{"compound": "Ca3ErO4", "space_group": "No. 221", "method": "r2SCAN", "lowest plasma energy E_p over electric-field directions [eV]": 4.23, "ratio of the second-largest to the largest principal plasma energy": 1, "flat-surface solar absorptance [%]": 41, "visible light transmission (VLT) at 10 nm film thickness [%]": 95, "plasmonic quality factor −ε_1/ε_2 at 633 nm": 2.45, "reflectance at 633 nm [%]": 69}
{"compound": "Fe4CoGa2", "space_group": "No. 166", "system": "(11-20)-oriented surface", "method": "r2SCAN", "surface energy per unit area [J/m²]": 1.89}
{"compound": "BiSc2GeO2", "space_group": "No. 129", "method": "PBEsol", "formation energy [eV per atom]": -2.13}
{"compound": "K2Pd3Te4", "space_group": "No. 180", "method": "HSE06", "computed smallest direct band-gap energy E_g,dir [eV]": 1.14, "computed SOC-corrected band gap [eV]": 0.96, "calculated density [g cm⁻³]": 5.41, "E_hull (compound itself excluded from the hull) [meV per atom]": -35}